First-principles data

Task: estimate the r²SCAN result for the (112̄0) surface of SrSnTeO₆ in P312 (8.0 Å thin film).
Answer: VBM depth below vacuum 6.99 eV

Q: What does r²SCAN give for the (001) surface of MgGaAs in C2 (22.5 Å thin film)?
A: The conduction band minimum below the vacuum level is 2.99 eV.